| formula | space group | functional | result | experiment |
|---|---|---|---|---|
| Pb5Zr3Sn2O15 | #160 | PBE | crystallographic density Dx 8.033 g/cc; average nearest-neighbor distance 2.136 Å; unit cell dimension a 5.902 Å; unit-cell parameter c 36.74 Å; avg. 1NN shell distance (Sn site) 2.080 Å | - |
| PdCuSn8 | #21 | PBE | crystallographic density Dx 7.523 g/cc; average nearest-neighbor distance 2.807 Å; unit cell dimension a 6.489 Å; b 11.82 Å; unit-cell parameter c 6.446 Å; mean bond length between the Cu site and its 8 nearest neighbours 2.806 Å | - |
| CdSn3O4 | #156 | PBEsol | crystallographic density Dx 6.086 g/cc; average nearest-neighbor distance 2.205 Å; unit cell dimension a 3.769 Å; unit-cell parameter c 11.81 Å; mean bond length between the Sn site and its 4 nearest neighbours 2.252 Å | - |
| Pt12ZnAl3 | #123 | PBE | crystallographic density Dx 17.14 g/cc; average nearest-neighbor distance 2.754 Å; unit cell dimension a 3.921 Å; unit-cell parameter c 15.68 Å; mean bond length between the Pt site and its 12 nearest neighbours 2.772 Å | - |
| alpha-PbO2-type GeO2 | - | PBEsol | crystallographic density Dx 6.270 g/cc; average nearest-neighbor distance 1.875 Å; unit cell dimension a 4.326 Å; b 5.346 Å; unit-cell parameter c 4.792 Å; shortest interatomic distance involving Ge 1.875 Å | GeO2 (amorphous, vitreous): density = 3.637 g/cm³ (298 K) |
| α-Fe | - | PBEsol | crystallographic density Dx 8.552 g/cc; average nearest-neighbor distance 2.415 Å; unit cell dimension a 2.789 Å; mean bond length between the Fe site and its 8 nearest neighbours 2.415 Å | density = 7.86 g/cm³ (pure), a = 2.866 Å (α, cI2, 298 K) |
| PbHfO3 | #87 | PBE | crystallographic density Dx 8.182 g/cc; average nearest-neighbor distance 2.030 Å; unit cell dimension a 13.32 Å; unit-cell parameter c 3.966 Å; shortest interatomic distance involving Pb 2.250 Å | - |
| MgGeO2 | #8 | rev-vdW-DF2 | crystallographic density Dx 4.408 g/cc; average nearest-neighbor distance 1.960 Å; unit cell dimension a 4.515 Å; b 4.346 Å; unit-cell parameter c 9.939 Å; lattice parameter β (conventional cell) 94.85 degrees | - |
| Na2BeSiO4 | #7 | PBEsol | crystallographic density Dx 2.835 g/cc; average nearest-neighbor distance 1.807 Å; unit cell dimension a 4.971 Å; b 5.042 Å; unit-cell parameter c 8.476 Å; lattice parameter β (conventional cell) 125.8 degrees | - |
| SrCaSn2O6 | #123 | PBE | crystallographic density Dx 5.619 g/cc; average nearest-neighbor distance 2.206 Å; unit cell dimension a 4.085 Å; unit-cell parameter c 8.168 Å; mean bond length between the Sn site and its 6 nearest neighbours 2.042 Å | - |
| TiNbAl6 | #123 | PBE | crystallographic density Dx 3.936 g/cc; average nearest-neighbor distance 2.718 Å; unit cell dimension a 3.844 Å; unit-cell parameter c 8.641 Å; mean bond length between the Nb site and its 12 nearest neighbours 2.841 Å | - |
| Pt2BeGe | Fm-3m | PBEsol | crystallographic density Dx 14.56 g/cc; average nearest-neighbor distance 2.595 Å; unit cell dimension a 5.993 Å; mean bond length between the Ge site and its 8 nearest neighbours 2.595 Å | - |
| ordered InSb0.5As0.5 | #115 | PBEsol | crystallographic density Dx 5.639 g/cc; average nearest-neighbor distance 2.703 Å; unit cell dimension a 4.462 Å; unit-cell parameter c 6.304 Å; shortest interatomic distance involving In 2.672 Å | - |
| Ag3SbO3 | #161 | PBEsol | crystallographic density Dx 8.117 g/cc; average nearest-neighbor distance 2.077 Å; unit cell dimension a 8.038 Å; unit-cell parameter c 10.82 Å; mean bond length between the Sb site and its 3 nearest neighbours 1.967 Å | - |
| LiCrF4 | #141 | PBE | crystallographic density Dx 3.329 g/cc; average nearest-neighbor distance 1.884 Å; unit cell dimension a 6.268 Å; unit-cell parameter c 6.852 Å; mean bond length between the Cr site and its 4 nearest neighbours 1.915 Å | - |
| SiSSe | #156 | PBE+D3(BJ) | crystallographic density Dx 3.994 g/cc; average nearest-neighbor distance 2.371 Å; unit cell dimension a 3.371 Å; unit-cell parameter c 5.877 Å; mean bond length between the Si site and its 6 nearest neighbours 2.386 Å | SiSSe (phase not stated): density = 2.67 g/cm³ (orthorhombic, shock-synthesised, X-ray density) |
| K2NiF6 | Fm-3m | PBE | crystallographic density Dx 2.942 g/cc; average nearest-neighbor distance 2.061 Å; unit cell dimension a 8.274 Å; mean bond length between the K site and its 12 nearest neighbours 2.937 Å | a = 8.124 Å (K2PtCl6 type) |
| Sn4C3Ge | #38 | PBEsol | crystallographic density Dx 6.448 g/cc; average nearest-neighbor distance 2.252 Å; unit cell dimension a 3.696 Å; b 7.577 Å; unit-cell parameter c 10.73 Å; avg. 1NN shell distance (Sn site) 2.250 Å | - |
| TaVCN | #160 | PBEsol | crystallographic density Dx 10.92 g/cc; average nearest-neighbor distance 2.098 Å; unit cell dimension a 3.036 Å; unit-cell parameter c 14.74 Å; mean bond length between the V site and its 6 nearest neighbours 2.117 Å | - |
| ZrSb2O | #65 | PBEsol | crystallographic density Dx 6.181 g/cc; average nearest-neighbor distance 2.565 Å; unit cell dimension a 5.830 Å; b 5.862 Å; unit-cell parameter c 11.03 Å; mean bond length between the Sb site and its 7 nearest neighbours 3.045 Å | - |
| 2H-ZnS | - | PBE | crystallographic density Dx 4.010 g/cc; average nearest-neighbor distance 2.357 Å; unit cell dimension a 3.845 Å; unit-cell parameter c 6.304 Å; mean bond length between the Zn site and its 4 nearest neighbours 2.358 Å | density = 4.09 g/cm³ (wurtzite 2H, X-ray density), a = 3.814, c = 6.258 Å (wurtzite, 298 K) |
| TaW | Cmmm | PBE | crystallographic density Dx 17.79 g/cc; average nearest-neighbor distance 2.790 Å; unit cell dimension a 3.240 Å; b 4.625 Å; unit-cell parameter c 4.544 Å; shortest interatomic distance involving W 2.790 Å | - |
| Ni2PtPd | #47 | PBEsol | crystallographic density Dx 13.62 g/cc; average nearest-neighbor distance 2.597 Å; unit cell dimension a 2.674 Å; b 3.576 Å; unit-cell parameter c 5.340 Å; mean bond length between the Ni site and its 12 nearest neighbours 2.625 Å | - |
| NiFe | #221 | PBEsol | crystallographic density Dx 8.599 g/cc; average nearest-neighbor distance 2.431 Å; unit cell dimension a 2.807 Å; mean bond length between the Fe site and its 8 nearest neighbours 2.431 Å | NiFe (tetrataenite, P4/mmm): density = 8.275 g/cm³ (calculated from cell) |